Calculated properties

## ordered Sc0.5Al0.5N(101) slab in P4/nmm, 11.5-Å-thick slab
r²SCAN+rVV10 results
surface energy: 3.20 J/m²

## Ni2TiLaGe2(11-20) slab in P-3m1, 6.1-Å-thick slab
DFT (PBEsol) results
surface energy: 1.80 J/m²

## ordered Hf0.5Ti0.5B2(100) slab in I-4m2, 6.4-Å-thick slab
DFT (PBEsol) results
surface energy: 4.01 J/m²

## CuNi4Pt5(110) slab in P4/mmm, 7.6-Å-thick slab
DFT (PBEsol) results
surface energy: 2.38 J/m²

## AgPd5(010) slab in Cmmm, 5.9-Å-thick slab
EAM (force field) results
surface energy: 1.71 J/m²

## CuNi2(001) slab in I41/amd, 20.9-Å-thick slab
EAM (force field) results
surface energy: 2.84 J/m²

## Lu2TiO5 in Cmcm, (001) surface, 15.4 Å film
HSE03 results
remark: doubtful: it includes the strain energy of another functional's geometry
surface energy: 1.42 J/m²

## Cu2Rh(0001) slab in P-3m1, 6.3-Å-thick slab
OFR2 results
remark: doubtful: it includes the strain energy of another functional's geometry
surface energy: 1.85 J/m²

## Mo2Nb(001) slab in I4/mmm, 14.3-Å-thick slab
DFT-LDA results
remark: doubtful: it includes the strain energy of another functional's geometry
surface energy: 4.05 J/m²

## Sc5GeSe5(100) slab in C2/m, 17.1-Å-thick slab
HSE06 hybrid DFT results
remark: doubtful: it includes the strain energy of another functional's geometry
surface energy: 1.30 J/m²

## CoAu8 in I4/mmm, (100) surface, 8.7 Å film
DFT (PBEsol) results
remark: not the ground state; doubtful
surface energy: 1.30 J/m²

## NiPo (nickel polonide) in P63/mmc, (10-10) surface plane, 7.2-Å-thick slab
PET-MAD-S 1.6 (machine-learned potential) results
surface energy: 0.57 J/m²

## Ir4LaB4(001) slab in P42/n, 4.0-Å-thick slab
MACE-MPA-0 (machine-learned potential) results
surface energy: 1.84 J/m²

## Al5Co6Ta(010) slab in Cmmm, 18.3-Å-thick slab
HSE06 hybrid DFT results
remark: doubtful: it includes the strain energy of another functional's geometry
surface energy: 1.98 J/m²

## Ge3Si2C in P3m1, (11-20) surface, 5.5 Å film
PET-MAD-S 1.6 (machine-learned potential) results
surface energy: 0.68 J/m²

## GaAgLa6(100) slab in I4/mmm, 5.3-Å-thick slab
r2SCAN meta-GGA results
surface energy: 0.71 J/m²

## HfTi2C2 in R-3m, (11-20) surface, 4.7 Å film
r²SCAN+SOC results
remark: doubtful: it includes the strain energy of another functional's geometry
surface energy: 2.99 J/m²

## MoV6(100) slab in C2/m, 8.9-Å-thick slab
DFT (PBEsol) results
surface energy: 3.11 J/m²

## Mg3SeTe2 in Cc, (010) surface, 6.7 Å film
WC results
remark: doubtful: it includes the strain energy of another functional's geometry
surface energy: 0.49 J/m²

## Zn3MgSe3Te(11-20) slab in R3m, 10.3-Å-thick slab
HISS+SOC results
remark: doubtful: it includes the strain energy of another functional's geometry
surface energy: 0.37 J/m²

## ordered HgSe0.5Te0.5(100) slab in Pmn21, 9.0-Å-thick slab
mBEEF results
surface energy: 0.08 J/m²

## Pd8CuGe2 in Immm, (001) surface, 11.5 Å film
PET-OMat-S (machine-learned potential) results
surface energy: 1.29 J/m²

## TiZr2C2(010) slab in C2/m, 4.7-Å-thick slab
r2SCAN meta-GGA results
surface energy: 1.76 J/m²

## ZrAu in P4/mmm, (110) surface, 10.7 Å film
rSCAN results
remark: doubtful: it includes the strain energy of another functional's geometry
surface energy: 1.45 J/m²